| formula | symmetry | case | method | remark | result | observed |
|---|---|---|---|---|---|---|
| cubic CrSnO4 | P213, #198 | - | CHGNet 0.3.0 (machine-learned potential) | - | shear modulus (VRH average) 6.95 GPa; Hill-averaged Young's modulus 19.20 GPa; elastic constant C11 43.35 GPa; elastic constant C12 19.00 GPa; elastic constant C44 4.68 GPa; Poisson's ratio (Voigt–Reuss–Hill average) 0.382 | - |
| RuIr7 | Fm-3m | - | HSE06 | - | electronic DOS in a window of about ±0.2 eV centered on the Fermi energy 0.734 states/eV per atom | - |
| orthorhombic Ca2ScO3 | Immm, #71 | - | MS1 | - | average volume per atom 13 Å³ per atom | - |
| tetragonal Mg2MoPt3 | P4/mmm, #123 | - | r²SCAN+SOC | - | average volume per atom 15 Å³ per atom | - |
| monoclinic KZrAsO5 | C2/c, #15 | - | PBEsol | - | electron effective mass m* 0.58 mₑ | - |
| tetragonal Fr2WOCl5 | I4mm, #107 | +2% biaxial strain in the (001) plane | PET-MAD-S 1.6 (machine-learned potential) | - | average volume per atom 30 Å³ per atom | - |
| Hf3MoC2Si2 | P3m1 | - | HISS | - | calculated electronic band gap 0.0 eV | - |
| Rb2PdCuF6 | Fm-3m | on the lattice of Rb2PdAgF6 | LDA | - | magnetization M 0.0 Bohr magnetons per atom | - |
| PdSi | P4/nmm | - | PET-OMAD-S (machine-learned potential) | - | lowest zone-centre optic mode frequency (negative when imaginary) 120.4 1/cm | - |
| orthorhombic Pd3Sn | Pmmn, #59 | - | vdW-DF2 | - | formation energy -0.3 eV/atom | - |
| rhombohedral Zr3CN | R-3, #148 | - | SOGGA | - | average volume per atom 14 Å³ per atom | - |
| cubic CaYPt2 | Fm-3m, #225 | - | r2SCAN | - | electronic DOS in a window of about ±0.2 eV centered on the Fermi energy 0.411 states/eV per atom; average electron speed at the Fermi level 8.550 10⁵ m/s; Drude plasma energy ħω_p averaged over directions 6.551 eV; orientationally averaged ρλ figure of merit 10.61 10⁻¹⁶ Ω m² | - |
| In4AlAs4Sb | R3m | - | N12 | - | formation energy -0.1 eV/atom | - |
| hexagonal Y3PdIn2Al3 | P-62m, #189 | - | optPBE-vdW | - | calculated electronic band gap 0.0 eV | - |
| rhombohedral BaSb2B2O7 | R32, #155 | - | DD-PBE0 | - | calculated electronic band gap 4.3 eV | - |
| hexagonal TiAg3 | P63/mmc, #194 | -2% biaxial strain in the (0001) plane | HSE06 | doubtful | strain energy Es 8.723 meV atom⁻¹; average in-plane stress (tensile positive) -4.244 GPa | - |
| trigonal VReP2 | P-3m1, #164 | - | r2SCAN | - | lowest zone-centre optic mode frequency (negative when imaginary) 171.2 1/cm | - |
| tetragonal Tl2CdZnF6 | P4/mmm, #123 | at 2 GPa | PBEsol | - | lowest zone-centre optic mode frequency (negative when imaginary) -32.24 1/cm; mean electronic dielectric constant ε∞ 3.438; polarization-averaged long-wavelength refractive index 1.854; signed birefringence (nε − nω) 0.004 | - |
| tetragonal BaPbSe2 | P4/mmm, #123 | - | PET-OMat-S (machine-learned potential) | - | elastic constant C44 13.45 GPa; Poisson's ratio (Voigt–Reuss–Hill average) 0.266; polycrystalline longitudinal sound velocity 3.305 km s⁻¹; vt (polycrystal) 1.866 km s⁻¹; Debye temperature from elastic wave velocities 191.0 K | - |
| monoclinic HfFe5 | P2/m, #10 | - | PET-OMat-S (machine-learned potential) | - | average volume per atom 13 Å³ per atom | - |
| K2SrI4 | C2/m | - | PBEsol | - | calculated smallest direct gap 3.666 eV | - |
| Ti2TaMoSi4 | Pmm2 | - | PBEsol | - | average volume per atom 15 Å³ per atom | - |
| trigonal YScAlN3 | P3m1, #156 | +2.4% uniaxial strain along [1-100], other dimensions held | PBEsol | - | strain energy Es 6.908 meV atom⁻¹; uniaxial stress (+ tensile, − compressive) 8.304 GPa | - |
| R-phase bismuth ferrite | - | -2% biaxial strain in the (10-10) plane | PET-OMat-S (machine-learned potential) | without LO-TO splitting | ω_max(Γ) 639 1/cm | unstrained BiFeO3 (R3c): highest zone-centre phonon 598.84 cm⁻¹ (E mode, highest Raman-active mode) |